Computed values

* ferrite (elemental iron): r2SCAN+rVV10 E<sub>coh</sub> 4.92 eV/atom; vs measured: cohesive energy 415.5 kJ/mol (enthalpy of atomisation)
* CoCO<sub>3</sub> (cobaltous carbonate) (space group R-3c, No. 167): PBE+D3 (remark: D3 may have made this false; in its own antiferromagnetic order) net magnetization 0.00 μB per atom